When solid C4H14B2Cl6N2Si2 (SMILES C[Si](C)(Cl)[NH+]1[B-](Cl)(Cl)[NH+]([Si](C)(C)Cl)[B-]1(Cl)Cl) (molecular crystal, space group Pbca, Z = 4) is calculated with rev-vdW-DF2 (remark: this method missed its lab check on differences between like compounds; this functional's sublimation energies depend on the pseudopotentials), the E_sub (no ZPE or thermal corrections) is 122.7 kJ/mol, the molar sublimation enthalpy Δ_subH_m(298 K) is 119.1 kJ/mol, the negative of the intermolecular lattice energy is 130.4 kJ/mol and the intramolecular energy change on going from the crystal conformation to the relaxed gas-phase conformation is -7.7 kJ/mol.

We ran r2SCAN+rVV10 on a short-circuited CoSi2(001)/Hf0.5Zr0.5O2(001)/CoSi2(001) capacitor with a ferroelectric Pca2_1 film and Si-terminated electrodes (8 cation planes thick, ordered alloy, fluorite-type CoSi2 strained to fit the film, abrupt single-domain model, polarization counted from cubic fluorite, with 1/2 N added for each outermost cation at its top interface, polarized toward the top interface) (remark: not checked against measurements) and found that its average out-of-plane polar cation–anion displacement in the bulk is 0.29 angstrom.

When the surface reaction AlCl3(ads) + NiCl2(ads) → AlCl4(ads) + NiCl(ads) on Al-terminated Ni2Al3(10-11) is calculated with harmonic transition-state theory on rev-vdW-DF2 (remark: this method missed its lab check on barriers), the log10 of the forward rate constant in site⁻¹ s⁻¹ at 200 °C and unit coverages is 0.7, the log10 of the forward rate constant in site⁻¹ s⁻¹ at 300 °C and unit coverages is 2.7, the log10 of the forward rate constant in site⁻¹ s⁻¹ at 400 °C and unit coverages is 4.1 and the log10 of the reverse rate coefficient in s⁻¹ per surface site at 300 °C, for unit coverages of the reacting species is 7.4.

We ran r2SCAN+rVV10 on Sb_B next to an adsorbed H atom in freestanding single-layer h-BN (remark: depends on the cell's size; a lower bound, as the guest's own compounds aren't counted; not checked against measurements) and found that its formation energy when neutral (B-rich, with Sb from solid Sb and H from H2 gas) is 5.06 eV and its formation energy when neutral (N-rich, with Sb from solid Sb and H from H2 gas) is 2.37 eV.

When a C atom (in C6H13O3V; bonded to H, O and 2 C) of the adsorbed product of the step O-VO(OiPr)2* + H → O-VO(OiPr)(OCMe2)* + H2 (earlier: VO(OiPr)3 binds at O-H and loses OiPr as iPrOH) on SiO2(101) (α-cristobalite, single SiOH: 4.9 nm⁻²) (surface coverage 0.61 nm⁻²) is calculated with r2SCAN+rVV10 (remark: the product may have lower forms), the length of the C–H bond is 1.10 angstrom, the length of the C–O bond is 1.43 angstrom, the C–C bond length is 1.52 angstrom and the height relative to the topmost heavy atom of the surface before adsorption is 2.0 angstrom.

When interstitial H near the Al2O3/InP(001) interface, the InP being In-terminated (1.7 Å into the InP from interface 2, the lower cation-terminated (001) face of InP against Al2O3, bonded to 1 P at charge +1, bonded to 1 P at charge -1) is calculated with hybrid DFT (HSE06) (remark: one site in one model), the net spin magnetic moment in charge state +1 is 0.00 Bohr magnetons, the shortest bond distance from the H atom, to a neighbouring P, charge state +1 is 1.408 angstrom and the partial charge of the hydrogen atom from intrinsic atomic orbitals, charge state +1 is 0.00 e.

We ran PBEsol at r2SCAN's lattice on the B_C defect in 4H-silicon carbide (space group P6_3mc, #186) (4H stacking, defect charge 0, approximate C3v local symmetry) and found that its average B–Si bond length (4 bonds of the defect B, 96-site supercell, single k-point) is 1.934 angstrom.

When the C_As-Te_As associate in CuAu-I ordered In0.5Ga0.5As (space group P-4m2, #115) (In and Ga in alternate (001) planes (the real alloy is mostly random), charge 0, Cs symmetry, local vibrational mode: the 3rd highest of 3) is calculated with DFT (r2SCAN), the wave number within the harmonic approximation is 516 cm-1, the ω_harm (64-site cell, 1 k-point) is 504 cm-1 and the harmonic LVM frequency (defect carbon as ¹³C instead of ¹²C) is 496 cm-1.

When a regular Si-N bond near the interface of nitrided SiO2 on the polar faces of 4H-SiC (0.3 Å into the amorphous SiO2 from interface 1, the Si face, (0001), of 4H-SiC against nitrided SiO2, total charge 0, reaction: among the atoms of Si-N + HCl, a step that breaks Si-C and Cl-H and forms Si-Cl, Si-C and N-H) is calculated with hybrid DFT (HSE06) (remark: one path at one site in one model; the reactants have a lower arrangement; not checked against measurements), the energy of the initial state with respect to the neutral site plus free HCl is 2.04 eV.

When P trapped at a vacancy of N in hafnium mononitride (space group Fm-3m, #225) (P adjacent to 6 Hf) is calculated with PBEsol on rescaled r2SCAN geometries (remark: not checked against measurements; the small cell strains the interstitial, raising its energy), the interstitial P–vacancy binding energy without zero-point correction (positive = attractive) is 5.94 eV and the trapping energy of interstitial phosphorus at the vacancy (positive if trapping is favourable, including r2SCAN zero-point energy) is 5.94 eV.

We ran rev-vdW-DF2 on the elementary step SiH2I2* → SiH2I* + I* on Si-terminated MoSi2(112) (tetragonal phase) at an initial I* coverage of 5.6 nm⁻² (1.24 nm² of surface per periodic cell) (remark: this method missed its lab check on clean surfaces' barriers; the surface itself rearranges; the layer rearranges into a higher form than its reference, and a lower one may exist; an adsorbed state may be short-lived; the barrier may be far too high, as the path may not begin at the reactant's lowest pose; the search may have missed a lower arrangement of the layer) and found that its reverse reaction barrier with respect to separately adsorbed products is 0.82 eV.

When the Li_Al-Mg_Al associate in aluminum nitride (charge -1, spin 1, about Cs symmetry, nucleus: Al with 4 N at 1.84 to 1.90 Å, 3.87 Å from the atom with the most spin, mean of 2 alike) is calculated with r2SCAN on HSE06 geometries (remark: the isotropic part lacks core polarization), the isotropic hyperfine parameter a for ²⁷Al is -13.1 MHz and the b(²⁷Al) = (A∥ − A_iso)/2 is 0.43 MHz.

When the band of the symmetric B-F stretch of F bonded to B (one mode per cell) at the reacting site before the step F* + BF2* → BF3 (earlier: BF3 dissociates at its bond to F) on bare Ir(111) (1.0 nm² cell) is calculated with r2SCAN+rVV10 (remark: not checked against measurements), the infrared band strength per cell for out-of-plane polarisation is 170 km/mol.

When SiH2Cl adsorbed on a CoSi(100) surface terminated by cobalt and silicon and already carrying 1.9 cyclopentadienyl ligands per square nanometer (1.56 nm² of surface per periodic cell) is calculated with r2SCAN+rVV10//rev-vdW-DF2 (remark: the same calculation in rev-vdW-DF2 missed its lab check on clean surfaces; the slab's lower magnetic state isn't used), the formation energy relative to SiH4(g), HCl(g) and H2(g) is -2.54 eV.

When an O atom (bonded to 1 In, 1 Ga and 1 Zn; to 1 In, 1 Ga and 2 Zn without the defect; 2.75 Å from the defect) at an O vacancy with one H 3.1 Å away (charge -1; as H on metal; the missing O was bonded to 1 In, 2 Ga and 1 Zn; the metals nearest to the vacant site are Zn at 1.6 Å, In at 2.0 Å, Ga at 2.3 Å, In at 3.2 Å and Ga at 3.4 Å) in underdense amorphous InGaZnO4 of density 5.24 g/cm³ is calculated with HSE06 on r2SCAN geometries (remark: such values missed their lab check; a learned potential made the glass; it may ionize in a larger cell; metals trap two of the electrons, and in HSE06 such forms are almost never as stable as charge +1), the C_Q(¹⁷O) is 5.38 MHz.

We ran r2SCAN ΔSCF on r2SCAN+rVV10 geometries on a Pt atom (bonded to 4 C, and to 3 Ru of the surface) of intact adsorbed Pt(MeCp)Me3 on bare Ru(0001) (coverage 0.99 per nm²) (remark: not checked against measurements; partly dissociated, with a bond stretched by over 18%; at best metastable, as a reacted form is lower; less sure for a transition metal in a compound) and found that its core-level Pt 4f7/2 binding-energy shift (relative to Pt bonded to 8 C in gaseous Pt(MeCp)Me3, after adding the adsorbate-free surface's work function) is -1.63 eV, its initial-state part of the Pt 4f7/2 shift (relative to Pt bonded to 8 C in gaseous Pt(MeCp)Me3, after adding the adsorbate-free surface's work function) is 1.09 eV and its final-state (screening) part of the Pt 4f7/2 shift (relative to Pt bonded to 8 C in gaseous Pt(MeCp)Me3, after adding the adsorbate-free surface's work function) is -2.72 eV.